First-principles data

At the PBEsol at r²SCAN's lattice level, the carbon–hydrogen complex (C_i–H_i) in 4H-SiC (4H polytype, charge -1, C1 symmetry, local vibrational mode: the 3rd highest of 7 found about its light atoms, an asymmetric C-C-Si stretch) (remark: further local modes may be missing) shows a harmonic wavenumber ν̃ of 1331 cm-1.

According to PBEsol at r²SCAN's lattice, B on Si's site next to Te on Si's site in diamond cubic Si (Fd-3m) (charge +1, C3v symmetry, local vibrational mode: the only one, 2-fold degenerate) has a harmonic frequency calculated in the 64-atom host supercell with one k-point of 642 cm-1.

According to rev-vdW-DF2, the band of the rock of CH2 bonded to C and N (mixed with the rock of CH3 bonded to C; 3 modes per cell) at the reacting site after the step Hf(NEtMe)4 → Hf(NEtMe)3* + NEtMe* on Si3N4(0001) (β phase, clean surface) (1.5 nm² surface cell) (remark: such values missed their lab check in r2SCAN+rVV10; the product may have lower forms) has a mean harmonic wavenumber weighted by IR intensity of 765 cm-1.

According to rev-vdW-DF2, the band of the symmetric Mo-O stretch of O bonded to three Mo (mixed with the motion of the slab's own bonds; 8 modes per cell) on Mo(110), with half a layer of O in threefold hollows (2×1) (1.1 nm² surface cell) (remark: such values missed their lab check in r2SCAN+rVV10) has a mean harmonic wavenumber weighted by IR intensity of 585 cm-1.